Calculated properties

We ran optB86b-vdW on iron incorporated on the platinum sublattice (Fe(Pt)) (next to 12 Pt) in CrPt7 (#225) (3.57% Fe-doped) and found that its density of states within about 0.4 eV of the Fermi level is 1.214 states/eV per atom, its spin polarisation near the Fermi level is 27.00 %, its net spin moment of the cell is 16.95 μB and its largest spin moment on one atom is 3.110 μB. We ran r2SCAN on a (100) slab of PtSnSe (approximately 9 Å thick, with Si on the outermost Sn sites) and found that its electron affinity is 4.78 eV. When a 2D sheet of MoSSe (#58) (1-layer) is calculated with rVV10, the cleavage energy is 0.46 J/m2. We ran WC on the (10-10) facet of WCo4Al (#164) (12.0-Å-thick slab) (remark: doubtful: it includes the strain energy of another functional's geometry) and found that its surface energy is 2.78 J/m2. We ran r2SCAN on a neutral chromium antisite on the aluminum site (Cr(Al)) (12-fold site) in Ta3CrAl2C2 (#156) (32-site supercell) and found that its density of states within about 0.4 eV of the Fermi level is 0.412 states/eV per atom, its spin polarisation near the Fermi level is 16.76 %, its net spin moment of the cell is 11.53 μB and its largest spin moment on one atom is 3.397 μB. We ran LDA on the (111) facet of Rb2ReBr6 (#225) (12.1-Å-thick slab) (remark: not the ground state) and found that its largest spin moment on one atom is 2.094 μB. When Cu2MoO5 (#12) is calculated with HSE06, the largest spin moment on one atom is 0.748 μB. We ran HSE03 on the (11-20) facet of ordered AlP0.4Sb0.6 (#160) (6.2-Å-thick slab) and found that its calculated band gap is 0.51 eV. We ran r2SCAN+D3(BJ) on neutral hydrogen in an interstitial position (H(i)) in ordered PtSSe0.5Te0.5 (#156) (36-atom simulation cell, with respect to the elemental phases) and found that its defect formation energy is 0.51 eV. When the (110) facet of NaCuC2 (#123) (15.8-Å-thick slab) is calculated with PBEsol+D3(BJ), the electron affinity is 4.01 eV. When Ti3Mo (Fm-3m) is calculated with WC (remark: doubtful: it includes the strain energy of another functional's geometry), the energy of mixing from Mo and Ti in the Im-3m structure is -77.66 meV/atom. We ran SG4 on Si substituting for As in Ni7GaAs2 (I4/mmm) (1 in 10) (remark: doubtful: it includes the strain energy of another functional's geometry) and found that its substitution energy is -0.57 eV. We ran r2SCAN on the (100) facet of ordered InP0.6Sb0.4 (#5) (14.5-Å-thick slab) and found that its surface energy is 0.79 J/m2. When a neutral vacant niobium site (Va(Nb)) in Nb3W (#166) (32-atom supercell, Nb-rich conditions) is calculated with LDA (remark: doubtful: it includes the strain energy of another functional's geometry), the defect formation energy is 3.45 eV. When palladium incorporated on the cobalt sublattice (Pd(Co)) (12-fold site) in GdCo9Si2 (#141) (sublattice concentration 1/18) is calculated with PBEsol+DMFT, the largest lasting moment of a d shell in the paramagnet is 0.414 μB and the largest instantaneous moment of a d shell is 1.482 μB. We ran r2SCAN on Ti5VN3 (#65) and found that its density of states within about 0.4 eV of the Fermi level is 0.514 states/eV per atom. We ran PBEsol on hafnium incorporated on the scandium sublattice (Hf(Sc)) in Sc4Zr (#12) (sublattice concentration 1/24) and found that its substitution energy is 0.05 eV. When the (11-20) facet of RhPt2Zn (#166) (9.6-Å-thick slab) is calculated with PBEsol, the surface energy is 2.15 J/m2. We ran r2SCAN on CaCuBi (P4/nmm) and found that its energy of formation is -0.54 eV/atom. We ran PBEsol on platinum incorporated on the manganese sublattice (Pt(Mn)) in Sr3MnN3 (#63) (sublattice concentration 1/4) and found that its net spin moment of the cell is 1 μB and its largest spin moment on one atom is 1.074 μB. When the (001) facet of cubic RuSe2 (12.0-Å-thick slab) is calculated with AM05, the ionization energy is 4.82 eV. When NiSbAs (#31) is calculated with WC (remark: doubtful: it includes the strain energy of another functional's geometry), the energy of formation is -0.26 eV/atom. We ran PBEsol on a neutral vacant palladium site (Va(Pd)) in Na2PdH4 (#139) (28-atom simulation cell, with respect to the elemental phases) and found that its defect formation energy is 1.99 eV. We ran r2SCAN+D3(BJ)-ATM on the (010) facet of ordered Mg0.25Cd0.75Te (#8) (11.5-Å-thick slab) (remark: doubtful: it includes the strain energy of another functional's geometry) and found that its surface energy is 0.35 J/m2. When MgZnIn2Si2N6 (P1) is calculated with r2SCAN, the energy of mixing from ZnInSiN3 and MgInSiN3 in the Cc structure is 0.657 meV/atom. We ran r2SCAN on a neutral vacant gallium site (Va(Ga)) in Sr2AgGa (#11) (32-site supercell) and found that its largest shift of a host atom is 0.131 Å. We ran MACE-MPA-0 (machine-learned potential) on Ag2InGaSeTe3 (P1) and found that its shear modulus (Hill average) is 13.11 GPa, its Young's modulus (Hill average) is 35.23 GPa, its highest zone-centre vibration of the computed cell is 196.8 cm⁻¹, its energy of mixing from Ag2Ga2SeTe3 and Ag2In2SeTe3 in the C2 structure is -0.546 meV/atom, its Poisson's ratio (Hill average) is 0.344 and its longitudinal speed of sound in a polycrystal is 3.130 km/s. When MnFe2Ni3 (Amm2) is calculated with HISS, the density of states within about 0.2 eV of the Fermi level is 0.273 states/eV per atom, the spin polarisation near the Fermi level is -20.98 % and the largest spin moment on one atom is 3.842 μB. When the (001) surface of Rb2PdH2 (I4/mmm) (12.7 Å film) is calculated with HSE06 (remark: doubtful), the calculated band gap is 1.65 eV. When Ge substituting for Al in FeAl2B2 (P4/mbm) (1 in 16) is calculated with PBEsol, the density of states within about 0.4 eV of the Fermi level is 0.375 states/eV per atom, the spin polarisation near the Fermi level is 0.12 % and the largest spin moment on one atom is 0.287 μB. When neutral interstitial nitrogen (N(i)) in Mo2N3 (#8) (30-site supercell) is calculated with r2SCAN+D3(BJ)-ATM, the net spin moment of the cell is 0.960 μB and the largest spin moment on one atom is 0.354 μB. We ran HISS on the (100) facet of Pb2CdS3 (#44) (10.6-Å-thick slab) and found that its ionization energy is 4.95 eV.